Computed values

Q: What does r²SCAN+rVV10 give for a free-standing (100) slab of antipolar orthorhombic (Pbca) Hf0.5Zr0.5O2 with 6 cation layers (indices defined for lattice constants 10.0, 5.2, 5.1 Å, hafnium and zirconium occupying alternate planes, double-sided adsorption with 1 HCl per side in a 27 Å² cell) (remark: not checked against measurements)?
A: The surface stress fxx (x along the 5.06 Å cell edge, tensile > 0) is -1.51 N/m, the surface stress component perpendicular to the 5.06 Å axis (positive in tension) is -0.90 N/m and the magnitude of the surface stress fxy (x along the 5.06 Å cell edge) is 0.01 N/m.